Compound & Case & Functional & Remark & Result \\
\hline
single Ta-for-Al substitution 2.2 Å under the mixed Al–Rh termination of RhAl(110) & - & RPBE on rescaled rev-vdW-DF2 geometries & the same calculation in rev-vdW-DF2 missed its lab check on pure metals & Ta-for-Al substitution energy vs. solid tantalum and aluminum 1.00 eV; solute segregation energy (zero at the corresponding site 4.3 Å deep, negative where this site is more stable) -0.46 eV \\
single C-for-Ni substitution 1.7 Å under the mixed Ni–Si termination of NiSi(111) & axis convention b < a < c, C relaxes away from the substitutional site & BEEF-vdW on rescaled rev-vdW-DF2 geometries & the same calculation in rev-vdW-DF2 missed its lab check on pure metals & substitution energy E$_{sub}$ with μ_C = E(CH$_4$) − 2 E(H$_2$) in the gas phase and μ_Ni from FM bulk Ni 3.61 eV; solute segregation energy (zero at the corresponding site 4.0 Å deep, negative where this site is more stable) -0.54 eV \\
Mo$_3$Si(110) slab with one C atom substituted at the Mo site 4.1 Å below its Si-terminated surface & C moves off-site on relaxation & r2SCAN+rVV10 on rescaled rev-vdW-DF2 geometries & the same calculation in rev-vdW-DF2 missed its lab check on pure metals & C-on-Mo formation energy E$_{form}$ (chemical potentials: gas-phase CH$_4$ − 2 H$_2$ for C, elemental solid for Mo) 4.53 eV \\
N in place of one Si atom 3.1 Å below the Si-terminated C54-TiSi2(111) surface & axes a < b < c, N relaxes off the site & r2SCAN+rVV10 on rescaled rev-vdW-DF2 geometries & the same calculation in rev-vdW-DF2 missed its lab check on pure metals; the clean surface is partly reconstructed; a host atom moved far off its site & substitution energy of N for Si (N referenced to gas-phase NH$_3$ minus 3/2 H$_2$, Si to solid Si) 2.38 eV \\
TaSi$_2$(10$\bar{1}$2) slab with one W atom substituted at the Ta site 1.2 Å below its Si-terminated surface & - & r2SCAN+rVV10 on rescaled rev-vdW-DF2 geometries & the same calculation in rev-vdW-DF2 missed its lab check on pure metals & W-for-Ta substitution energy vs. solid tungsten and tantalum 0.64 eV; solute segregation energy (zero at the corresponding site 4.2 Å deep, negative where this site is more stable) -0.01 eV \\
single Mo-for-Co substitution 0.9 Å under the mixed Co–Si termination of CoSi(100) & - & rev-vdW-DF2 & this method missed its lab check on pure metals; the clean slab may be magnetic & E$_{sub}$ (Mo from Mo(s), Co to FM Co(s)) 1.02 eV \\
Ag in place of one Al atom 4.0 Å below the Al-terminated Al3Ti(110) surface & - & rev-vdW-DF2 & this method missed its lab check on pure metals & Ag-for-Al substitution energy vs. solid silver and aluminum 1.41 eV \\
single Ga-for-Al substitution 2.1 Å under the mixed Al–Co termination of CoAl(110) & - & BEEF-vdW on rescaled rev-vdW-DF2 geometries & the same calculation in rev-vdW-DF2 missed its lab check on pure metals; run without spin, though it may be magnetic & substitution energy of Ga for Al (Ga referenced to gas-phase GaH$_3$ minus 3/2 H$_2$, Al to solid Al) -0.70 eV; solute segregation energy (zero at the corresponding site 4.1 Å deep, negative where this site is more stable) -0.05 eV \\
B substituting for one Si atom at a depth of 3.0 Å in Si-terminated NiSi$_2$(111) & - & BEEF-vdW on rescaled rev-vdW-DF2 geometries & the same calculation in rev-vdW-DF2 missed its lab check on pure metals & substitution energy of B for Si (B referenced to gas-phase BH$_3$ minus 3/2 H$_2$, Si to solid Si) 0.65 eV; solute segregation energy (zero at the corresponding site 4.6 Å deep, negative where this site is more stable) 0.01 eV \\
substitutional Si at a site 2.3 Å below the Ru(10$\bar{1}$1) surface & - & r2SCAN+rVV10 on rescaled rev-vdW-DF2 geometries & the same calculation in rev-vdW-DF2 missed its lab check on pure metals & Si-for-Ru substitution energy vs. solid silicon and ruthenium -0.40 eV; solute segregation energy (zero at the corresponding site 4.4 Å deep, negative where this site is more stable) 0.04 eV \\
I_Mo defect 3.1 Å beneath the Si-terminated surface of tetragonal MoSi$_2$(112) & - & RPBE on rescaled rev-vdW-DF2 geometries & the same calculation in rev-vdW-DF2 missed its lab check on pure metals; metastable, as a structure with a displaced host atom lies over 1 eV lower & substitution energy ΔE$_{sub}$ (I source: HI gas minus 0.5 H$_2$, Mo sink: solid Mo) 7.17 eV \\
substitutional Ga at a site 4.7 Å below the Al(111) surface & - & r2SCAN+rVV10 on rescaled rev-vdW-DF2 geometries & the same calculation in rev-vdW-DF2 missed its lab check on pure metals & substitution energy of Ga for Al (Ga referenced to gas-phase GaH$_3$ minus 3/2 H$_2$, Al to solid Al) -1.37 eV \\
C substituting for one Al atom at a depth of 5.3 Å in Al-terminated Al$_3$Ta(110) & C moves off-site on relaxation & RPBE on rescaled rev-vdW-DF2 geometries & the same calculation in rev-vdW-DF2 missed its lab check on pure metals & C-on-Al formation energy E$_{form}$ (chemical potentials: gas-phase CH$_4$ − 2 H$_2$ for C, elemental solid for Al) 4.10 eV \\
substitutional S at a site 2.2 Å below the W(110) surface & - & BEEF-vdW on rescaled rev-vdW-DF2 geometries & the same calculation in rev-vdW-DF2 missed its lab check on pure metals & S_W defect formation energy with chemical potentials from gas-phase H$_2$S minus H$_2$ for S and the elemental solid for W 2.60 eV; solute segregation energy (zero at the corresponding site 4.4 Å deep, negative where this site is more stable) 0.08 eV \\
stepped Ir(211) with one top-plane Ir atom replaced by Ge & - & BEEF-vdW on rescaled rev-vdW-DF2 geometries & the same calculation in rev-vdW-DF2 missed its lab check on pure metals & Ge-for-Ir substitution energy vs. solid germanium and iridium -1.79 eV; solute segregation energy (zero at the corresponding site 4.6 Å deep, negative where this site is more stable) -2.35 eV \\
single F-for-Ni substitution (site depth 4.4 Å) in Ni-terminated δ-Ni$_2$Si(100) & c > a > b cell setting & BEEF-vdW on rescaled rev-vdW-DF2 geometries & the same calculation in rev-vdW-DF2 missed its lab check on pure metals; the clean slab may be magnetic & energy to replace nickel with fluorine, using ferromagnetic solid nickel and gas-phase HF minus ½ H$_2$ as reservoirs 3.19 eV \\
platinum replacing one host atom in the outermost plane of the copper (110) surface & - & BEEF-vdW on rescaled rev-vdW-DF2 geometries & the same calculation in rev-vdW-DF2 missed its lab check on pure metals & Pt-for-Cu substitution energy vs. solid platinum and copper -0.29 eV; solute segregation energy (zero at the corresponding site 3.7 Å deep, negative where this site is more stable) 0.31 eV \\
S in place of one Mo atom 0.7 Å below the stepped Mo(321) surface & - & r2SCAN+rVV10 on rescaled rev-vdW-DF2 geometries & the same calculation in rev-vdW-DF2 missed its lab check on pure metals & S_Mo defect formation energy with chemical potentials from gas-phase H$_2$S minus H$_2$ for S and the elemental solid for Mo -1.46 eV; solute segregation energy (zero at the corresponding site 4.0 Å deep, negative where this site is more stable) -3.00 eV \\
F substituting for one Si atom at a depth of 3.1 Å in Si-terminated PtSi(011) & c > a > b cell setting & r2SCAN+rVV10 on rescaled rev-vdW-DF2 geometries & the same calculation in rev-vdW-DF2 missed its lab check on pure metals & substitution energy ΔE$_{sub}$ (F source: HF gas minus 0.5 H$_2$, Si sink: solid Si) 2.21 eV; solute segregation energy (zero at the corresponding site 5.1 Å deep, negative where this site is more stable) -0.04 eV \\
C_Si defect 2.6 Å beneath the Si-terminated MnP-type RhSi(011) surface & c > a > b cell setting & r2SCAN+rVV10 on rescaled rev-vdW-DF2 geometries & the same calculation in rev-vdW-DF2 missed its lab check on pure metals & C-on-Si formation energy E$_{form}$ (chemical potentials: gas-phase CH$_4$ − 2 H$_2$ for C, elemental solid for Si) 4.90 eV; solute segregation energy (zero at the corresponding site 4.2 Å deep, negative where this site is more stable) -0.38 eV \\
Br in place of one Pd atom 4.5 Å below the Pd(111) surface & - & rev-vdW-DF2 & this method missed its lab check on pure metals & substitution energy ΔE$_{sub}$ (Br source: HBr gas minus 0.5 H$_2$, Pd sink: solid Pd) 1.41 eV \\
Ru/Si-terminated RuSi(110) (CsCl structure) with one Si atom at a depth of 4.2 Å replaced by Ga & - & rev-vdW-DF2 & this method missed its lab check on pure metals & substitution energy of Ga for Si (Ga referenced to gas-phase GaH$_3$ minus 3/2 H$_2$, Si to solid Si) -1.01 eV \\
substitutional P at a top-layer Si site of the Si-terminated CoSi$_2$(111) surface & - & rev-vdW-DF2 & this method missed its lab check on pure metals; the thin clean slab is slightly more stable with its upper planes slid & substitution energy of P for Si (P referenced to gas-phase PH$_3$ minus 3/2 H$_2$, Si to solid Si) -0.93 eV; solute segregation energy (zero at the corresponding site 6.1 Å deep, negative where this site is more stable) -0.70 eV \\
one hafnium atom replacing titanium at a lattice site 4.2 Å below the terminating aluminum layer of the gamma-phase TiAl (110) surface & indices in the basis of the four-atom cell's lattice vectors & RPBE on rescaled rev-vdW-DF2 geometries & the same calculation in rev-vdW-DF2 missed its lab check on pure metals & Hf-for-Ti substitution energy vs. solid hafnium and titanium 0.23 eV \\